First-principles data

Compound & Symmetry & Case & Theory & Remark & Result \\
\hline
hydroxylated monoclinic ZrO$_2$(-111) surface (4.5 bridging OH/nm²) & - & C atom (in C4H11N2Zr; bonded to 2 H, N and Zr, and to Zr of the surface) of the adsorbed product of the step O-Zr(NMe2)3* → O-Zr(NMe2)(NMeCH2)* + HNMe2 (earlier: Zr(NMe2)4 binds at O-H and loses NMe2 as HNMe2), at a coverage of 0.75/nm² & r²SCAN on r²SCAN+rVV10 geometries & the product may have lower forms & ground-state partial charge on C from Bader analysis -0.12 e; Bader atomic charge q(C) in the core-hole final state, hole charge counted -0.91 e; Bader electrons gained by the adsorbate upon core-hole creation (overestimates the charge transfer) 0.28 \\
vacant O site with H introduced at the defect near the boundary between HfO$_2$ and (001)-oriented Ge & - & d = 0.4 Å from interface 1 (upper Ge(001)/a-HfO$_2$ interface) into amorphous HfO$_2$ & TASK & one site in one model; the passivant doesn't stay bonded at the defect; includes a wider rearrangement of the stack; the same calculation in HSE06 missed its lab check & E$_t$ − E$_v$ (+3/+1), Ge 0.16 eV; E$_t$ − E$_v$ (+1/-1), Ge 0.69 eV \\
β-gallium(III) oxide & C2/m & O-vacancy-assisted migration of O-site S, path: the lowest for long-range travel along one line, charge 0 & r²SCAN & a rival form or path lies close; a doubtful electronic state; not checked against measurements & diffusion barrier at -1.5% volume change under isotropic (hydrostatic) strain 3.464 eV; diffusion barrier at +1.5% volume change under isotropic (hydrostatic) strain 3.269 eV; hopping barrier for (001) biaxial strain of -2% 3.671 eV; hopping barrier for (001) biaxial strain of +2% 2.985 eV; activation energy for migration with uniaxial stress along [100] giving -1% strain 3.368 eV; activation energy for migration with uniaxial stress along [100] giving +1% strain 3.369 eV \\
ZnTe & F-43m & N on Te's site next to a vacancy of Te, charge +1, Cs symmetry, local vibrational mode: the highest of 6 found about its light atoms, mainly a stretch of Zn-N & r²SCAN & the structure may be metastable in r2SCAN; further local modes may be missing & harmonic ¹⁴N → ¹⁵N isotope shift for the defect N atom -17.5 cm⁻¹ \\
periclase (magnesia) & - & defect pair of a N dopant on an O site and a N dopant on an O site, charge -1, spin 1/2, about D2h symmetry, nucleus: Mg with 1 N at 2.09 Å and 5 O at 2.12 to 2.14 Å, 2.09 Å from the atom with the most spin, mean of 4 alike & r²SCAN on HSE06 geometries & - & magnesium-25 quadrupole coupling constant eQV_zz/h -7.60 MHz; Voronoi atomic spin population ρ -0.002 electrons \\
Ni(CH2CHCH2)2 adsorbed on Ni-terminated δ-Ni2Si(100) (axes b < a < c) precovered with 2.9 N(CH3)2 per nm² & - & 1.05 nm² cell & r²SCAN+rVV10//rev-vdW-DF2 & the same calculation in rev-vdW-DF2 missed its lab check on clean surfaces; the layer rearranges into a higher form than its reference, and a lower one may exist; an adsorbed state may be short-lived & adsorption energy E$_{ads}$ (negative = bound) -1.77 eV \\
amorphous In-Zn oxide (In:Zn = 1:3) & - & O atom (bonded to 2 In and 2 Zn; 3.87 Å from the defect) at an O vacancy (charge 0; the missing O was bonded to 1 In and 3 Zn; nearest metals Zn at 1.8 Å, Zn at 1.9 Å, In at 2.2 Å, Zn at 2.8 Å and Zn at 3.4 Å) & r²SCAN & such values missed their lab check; a learned potential made the glass & ¹⁷O quadrupole coupling constant (C_Q) 1.41 MHz; quadrupolar asymmetry 0.19 \\
initially clean W(110) after adsorption of 7.1 Br atoms per nm² & - & 0.85 nm² surface cell & r²SCAN+rVV10 & from a provisional projection & mean ICOHP per Br-W bond, added Br with 3 W neighbors -1.89 eV; mean Br-W bond order (ICOBI) for added Br bonded to 3 W 0.30 \\
one B atom on free-standing monolayer 1H-MoS2 with two S vacancies, one in each face and as close as they can be & - & - & RPBE-D3(0) on r²SCAN+rVV10 geometries & barely checked against measurements & binding energy E$_b$ at the lowest-energy site (with respect to the isolated atom, positive for binding) 5.23 eV; deepest-site energy referenced to an adatom on the defect-free sheet -2.47 eV \\
Q³ α-cristobalite SiO$_2$(101) surface (4.9 SiOH nm⁻²) & - & band of the Si-O stretch of OH bonded to Hf and Si (mixed with the torsion of OH bonded to Si; 2 modes per cell) at the reacting site before the step Hf-O-H* + ZrCl4 → Hf-O-ZrCl3* + HCl (earlier: HfCl4 binds at O-H and loses Cl as HCl, then H2O replaces the grafted group's Cl with OH, releasing HCl (three times)), cell area 1.6 nm² & GGA-PBEsol & not checked against measurements & infrared band strength per cell for out-of-plane polarisation 20 km/mol \\
reaction Rh(EtCp)(cod)* → Rh(cyclo[C(CHCH3)CHCHCHCH])(cod)* + H* on Rh(211) precovered with 7.9 O per nm² & - & 1.78 nm² cell, cod: 1,5-cyclooctadiene & optB88-vdW//rev-vdW-DF2 & the same calculation in rev-vdW-DF2 missed its lab check on clean surfaces' barriers; the barrier may be too high, as the path starts above the reactants' lowest state; the surface itself rearranges; the layer rearranges into a higher form than its reference, and a lower one may exist; it binds differently on the clean surface & change in transition-state energy from the clean surface, with both energies relative to the gas 2.27 eV \\
H_i in a-In-Y-O (In:Y = 5:1) & - & site average & HISS & a learned potential made the glass; not checked against measurements & energy below the CB edge at which the +1 and -1 charge states have equal formation energies (only the hydride counted for -1) -0.61 eV \\